| Compound | Case | Theory | Remark | O effective coordination number | Mean O bond length [angstrom] |
|---|---|---|---|---|---|
| tetragonal polymorph of HfO₂ (P42/nmc) with 6.25% of its cation sites taken by Mg and 6.25% by W | 0 GPa, Hf₂₈Mg₂W₂O₆₄ quasirandom supercell, single configuration | r2SCAN+rVV10 | the tetragonal cell is distorted, and is tetragonal only on average | 3.1 | 2.095 |
| cubic rocksalt (B1) ZnO with sodium and yttrium substituting 16.7% and 16.7% of the cations, respectively | 0 GPa, Zn₃₂Na₈Y₈O₄₈ quasirandom supercell, single configuration | r2SCAN+rVV10 | - | 5.4 | 2.172 |